Calculated properties

r²SCAN run on BaAu2Sn2 [I4/mmm] (remark: without LO-TO splitting) finished: top zone-centre optical mode = 134 cm-1
MACE-MPA-0 (machine-learned potential) run on Sn5Si2C [Cmm2] (remark: doubtful: it relaxed to a cell whose proportions differ from the given one's by over 8%; without LO-TO splitting) finished: top zone-centre optical mode = 564 cm-1